First-principles data

- Si2N2O (Cmc21), B on Si's site next to P on Si's site, charge -1, spin 1/2, about C1 symmetry, nucleus: N with 3 Si at 1.71 to 1.75 Å, 3.03 Å from the atom with the most spin: PBEsol on HSE06 geometries (remark: this charge is never the stable one) ¹⁴N isotropic hyperfine coupling constant 17.8 MHz, nitrogen-14 anisotropic hyperfine parameter (A∥ − a)/2 1.41 MHz, ¹⁴N NQCC -2.20 MHz, spin density integrated over the atom's Voronoi cell 0.050 electrons
- hexagonal gallium nitride, lithium-indium pair (Li_Ga–In_Ga), charge -1, spin 1/2, about Cs symmetry, nucleus: N with 4 Ga at 1.95 to 1.96 Å, 2.98 Å from the atom with the most spin, mean of 2 alike: DD-PBE0 on HSE06 geometries ¹⁴N isotropic hyperfine coupling constant 3.67 MHz, nitrogen-14 anisotropic hyperfine parameter (A∥ − a)/2 2.64 MHz, ¹⁴N NQCC 0.23 MHz, spin density integrated over the atom's Voronoi cell 0.046 electrons